* RuIrTe6 (space group P-1, triclinic): r2SCAN+rVV10 plasma energy 2.69 eV, r.m.s. Fermi speed 3.96 ×10⁵ m/s, ρ0 × λ 28.5 ×10⁻¹⁶ Ω m², smallest intraband plasma frequency 2.30 eV, ωp,max 3.00 eV, ρλ product along the best axis 23.5 ×10⁻¹⁶ Ω m²
* ScCuSn2 (space group Cmcm): r2SCAN meta-GGA plasma energy 3.80 eV, r.m.s. Fermi speed 5.66 ×10⁵ m/s, ρ0 × λ 20.6 ×10⁻¹⁶ Ω m², smallest intraband plasma frequency 2.76 eV, ωp,max 4.95 eV, ρλ product along the best axis 13.1 ×10⁻¹⁶ Ω m²
* Pt2O3 (space group Cmmm): r2SCAN meta-GGA plasma energy 1.87 eV, r.m.s. Fermi speed 2.23 ×10⁵ m/s, ρ0 × λ 35.9 ×10⁻¹⁶ Ω m², smallest intraband plasma frequency 1.18 eV, ωp,max 2.18 eV, ρλ product along the best axis 28.3 ×10⁻¹⁶ Ω m²
* Co2Ge3 (space group C2/c): r2SCAN meta-GGA plasma energy 1.15 eV, r.m.s. Fermi speed 1.61 ×10⁵ m/s, ρ0 × λ 76.8 ×10⁻¹⁶ Ω m², smallest intraband plasma frequency 1.00 eV, ωp,max 1.25 eV, ρλ product along the best axis 67.8 ×10⁻¹⁶ Ω m²
* Ca4Au10In3 (space group Cmce): r2SCAN meta-GGA plasma energy 3.12 eV, r.m.s. Fermi speed 5.21 ×10⁵ m/s, ρ0 × λ 28.6 ×10⁻¹⁶ Ω m², smallest intraband plasma frequency 3.00 eV, ωp,max 3.28 eV, ρλ product along the best axis 26.1 ×10⁻¹⁶ Ω m²
* Sc3Ni4P4 (space group Immm): r2SCAN meta-GGA plasma energy 2.62 eV, r.m.s. Fermi speed 3.47 ×10⁵ m/s, ρ0 × λ 27.0 ×10⁻¹⁶ Ω m², smallest intraband plasma frequency 1.87 eV, ωp,max 3.16 eV, ρλ product along the best axis 19.3 ×10⁻¹⁶ Ω m²
* Na5Os3O12 (space group P31m, trigonal): r2SCAN meta-GGA plasma energy 1.65 eV, r.m.s. Fermi speed 2.66 ×10⁵ m/s, ρ0 × λ 50.0 ×10⁻¹⁶ Ω m², smallest intraband plasma frequency 0.16 eV, ωp,max 2.84 eV, ρλ product along the best axis 16.8 ×10⁻¹⁶ Ω m²
* Sc2RuZnC (space group P4/mmm, tetragonal): r2SCAN meta-GGA plasma energy 3.41 eV, r.m.s. Fermi speed 5.41 ×10⁵ m/s, ρ0 × λ 23.6 ×10⁻¹⁶ Ω m², smallest intraband plasma frequency 3.34 eV, ωp,max 3.45 eV, ρλ product along the best axis 23.1 ×10⁻¹⁶ Ω m²
* Sr2Au7Sb (space group P-4m2): r2SCAN meta-GGA plasma energy 4.33 eV, r.m.s. Fermi speed 7.59 ×10⁵ m/s, ρ0 × λ 20.9 ×10⁻¹⁶ Ω m², smallest intraband plasma frequency 3.12 eV, ωp,max 4.82 eV, ρλ product along the best axis 17.3 ×10⁻¹⁶ Ω m²
* Ba8Pd3Au2 (space group Cmmm, orthorhombic): r2SCAN meta-GGA plasma energy 2.26 eV, r.m.s. Fermi speed 3.31 ×10⁵ m/s, ρ0 × λ 35.2 ×10⁻¹⁶ Ω m², smallest intraband plasma frequency 2.13 eV, ωp,max 2.33 eV, ρλ product along the best axis 33.4 ×10⁻¹⁶ Ω m²
* V5Fe5Si6 (space group Amm2): r2SCAN meta-GGA plasma energy 1.90 eV, r.m.s. Fermi speed 1.75 ×10⁵ m/s, ρ0 × λ 25.6 ×10⁻¹⁶ Ω m², smallest intraband plasma frequency 1.63 eV, ωp,max 2.31 eV, ρλ product along the best axis 18.2 ×10⁻¹⁶ Ω m²
* ZrMn6Ge6 (space group P6/mmm, hexagonal): r2SCAN meta-GGA plasma energy 1.57 eV, r.m.s. Fermi speed 2.34 ×10⁵ m/s, ρ0 × λ 50.3 ×10⁻¹⁶ Ω m², smallest intraband plasma frequency 1.36 eV, ωp,max 1.94 eV, ρλ product along the best axis 34.5 ×10⁻¹⁶ Ω m²
* YSc11 (space group P6/mmm, hexagonal): r2SCAN meta-GGA plasma energy 1.61 eV, r.m.s. Fermi speed 1.59 ×10⁵ m/s, ρ0 × λ 33.8 ×10⁻¹⁶ Ω m², smallest intraband plasma frequency 0.96 eV, ωp,max 2.43 eV, ρλ product along the best axis 15.8 ×10⁻¹⁶ Ω m²
* Mn2N (space group C2/m): r2SCAN meta-GGA plasma energy 2.23 eV, r.m.s. Fermi speed 2.57 ×10⁵ m/s, ρ0 × λ 28.1 ×10⁻¹⁶ Ω m², smallest intraband plasma frequency 1.85 eV, ωp,max 2.46 eV, ρλ product along the best axis 20.3 ×10⁻¹⁶ Ω m²
* Hf5N4 (space group R-3m, rhombohedral): r2SCAN meta-GGA plasma energy 3.57 eV, r.m.s. Fermi speed 3.68 ×10⁵ m/s, ρ0 × λ 15.9 ×10⁻¹⁶ Ω m², smallest intraband plasma frequency 3.48 eV, ωp,max 3.62 eV, ρλ product along the best axis 15.8 ×10⁻¹⁶ Ω m²
* Nb5Mn4P4 (space group I4/m, tetragonal): r2SCAN meta-GGA plasma energy 2.03 eV, r.m.s. Fermi speed 1.99 ×10⁵ m/s, ρ0 × λ 25.6 ×10⁻¹⁶ Ω m², smallest intraband plasma frequency 1.90 eV, ωp,max 2.27 eV, ρλ product along the best axis 21.8 ×10⁻¹⁶ Ω m²
* Y3MgCu8 (space group R3m, rhombohedral): r2SCAN meta-GGA plasma energy 3.68 eV, r.m.s. Fermi speed 3.73 ×10⁵ m/s, ρ0 × λ 14.4 ×10⁻¹⁶ Ω m², smallest intraband plasma frequency 3.32 eV, ωp,max 3.84 eV, ρλ product along the best axis 13.1 ×10⁻¹⁶ Ω m²
* LaYRhPd (space group F-43m, cubic): r2SCAN meta-GGA plasma energy 5.24 eV, r.m.s. Fermi speed 6.74 ×10⁵ m/s, ρ0 × λ 12.2 ×10⁻¹⁶ Ω m²
* AgScCr2O7 (space group C2): r2SCAN+U plasma energy 0.21 eV, r.m.s. Fermi speed 0.92 ×10⁵ m/s, smallest intraband plasma frequency 0.15 eV, ωp,max 0.29 eV, ρλ product along the best axis 645 ×10⁻¹⁶ Ω m², transport spin polarization 100 %
* ScRh4Si2 (space group Pnma): r2SCAN meta-GGA plasma energy 2.11 eV, r.m.s. Fermi speed 2.48 ×10⁵ m/s, ρ0 × λ 29.2 ×10⁻¹⁶ Ω m², smallest intraband plasma frequency 1.63 eV, ωp,max 2.82 eV, ρλ product along the best axis 17.5 ×10⁻¹⁶ Ω m²
* Sr2Pt2O7 (space group Fd-3m, cubic): r2SCAN meta-GGA plasma energy 1.15 eV, r.m.s. Fermi speed 1.87 ×10⁵ m/s, ρ0 × λ 75.0 ×10⁻¹⁶ Ω m², transport spin polarization -99 %
* Y2NiRh3Ga4 (space group P-4m2, tetragonal): r2SCAN meta-GGA plasma energy 4.51 eV, r.m.s. Fermi speed 5.46 ×10⁵ m/s, ρ0 × λ 13.6 ×10⁻¹⁶ Ω m², smallest intraband plasma frequency 3.73 eV, ωp,max 4.85 eV, ρλ product along the best axis 11.2 ×10⁻¹⁶ Ω m²
* Sc2InC (space group P63/mmc, hexagonal): r2SCAN meta-GGA plasma energy 4.03 eV, r.m.s. Fermi speed 6.59 ×10⁵ m/s, ρ0 × λ 25.8 ×10⁻¹⁶ Ω m², smallest intraband plasma frequency 0.62 eV, ωp,max 4.92 eV, ρλ product along the best axis 17.5 ×10⁻¹⁶ Ω m²
* La6NiIr2Pt (space group R3, rhombohedral): r2SCAN meta-GGA plasma energy 2.29 eV, r.m.s. Fermi speed 2.92 ×10⁵ m/s, ρ0 × λ 30.5 ×10⁻¹⁶ Ω m², smallest intraband plasma frequency 2.26 eV, ωp,max 2.34 eV, ρλ product along the best axis 28.6 ×10⁻¹⁶ Ω m²
* K6NbP4 (space group P63mc, hexagonal): r2SCAN+rVV10 plasma energy 0.47 eV, r.m.s. Fermi speed 0.51 ×10⁵ m/s, ρ0 × λ 131 ×10⁻¹⁶ Ω m², smallest intraband plasma frequency 0.39 eV, ωp,max 0.60 eV, ρλ product along the best axis 81.0 ×10⁻¹⁶ Ω m²
* LaCuSb2 (space group P4/nmm, tetragonal): r2SCAN+rVV10 plasma energy 4.84 eV, r.m.s. Fermi speed 7.86 ×10⁵ m/s, ρ0 × λ 20.7 ×10⁻¹⁶ Ω m², smallest intraband plasma frequency 1.57 eV, ωp,max 5.82 eV, ρλ product along the best axis 15.0 ×10⁻¹⁶ Ω m²
* Sc2VRu5Si2 (space group P4/mbm): r2SCAN meta-GGA plasma energy 2.33 eV, r.m.s. Fermi speed 2.54 ×10⁵ m/s, ρ0 × λ 26.1 ×10⁻¹⁶ Ω m², smallest intraband plasma frequency 1.72 eV, ωp,max 3.22 eV, ρλ product along the best axis 14.2 ×10⁻¹⁶ Ω m²
* CaRhGe3 (space group Cmmm, orthorhombic): r2SCAN meta-GGA plasma energy 4.24 eV, r.m.s. Fermi speed 5.88 ×10⁵ m/s, ρ0 × λ 16.8 ×10⁻¹⁶ Ω m², smallest intraband plasma frequency 3.15 eV, ωp,max 5.20 eV, ρλ product along the best axis 11.6 ×10⁻¹⁶ Ω m²
* Pd3AgAu (space group C2/m, monoclinic): r2SCAN meta-GGA plasma energy 4.13 eV, r.m.s. Fermi speed 3.29 ×10⁵ m/s, ρ0 × λ 12.2 ×10⁻¹⁶ Ω m², smallest intraband plasma frequency 3.84 eV, ωp,max 4.32 eV, ρλ product along the best axis 11.2 ×10⁻¹⁶ Ω m²
* MgIn4Ga (space group C2/m, monoclinic): r2SCAN meta-GGA plasma energy 8.41 eV, r.m.s. Fermi speed 12.7 ×10⁵ m/s, ρ0 × λ 9.35 ×10⁻¹⁶ Ω m², smallest intraband plasma frequency 8.11 eV, ωp,max 8.88 eV, ρλ product along the best axis 8.60 ×10⁻¹⁶ Ω m²
* TiMn4Pd15 (space group P4/mmm): r2SCAN meta-GGA plasma energy 3.39 eV, r.m.s. Fermi speed 3.13 ×10⁵ m/s, ρ0 × λ 16.4 ×10⁻¹⁶ Ω m², smallest intraband plasma frequency 2.69 eV, ωp,max 3.69 eV, ρλ product along the best axis 13.7 ×10⁻¹⁶ Ω m²
* EuAg2Al3 (space group P6/mmm, hexagonal): r2SCAN meta-GGA plasma energy 3.98 eV, r.m.s. Fermi speed 5.61 ×10⁵ m/s, ρ0 × λ 18.4 ×10⁻¹⁶ Ω m², smallest intraband plasma frequency 3.97 eV, ωp,max 3.98 eV, ρλ product along the best axis 17.9 ×10⁻¹⁶ Ω m²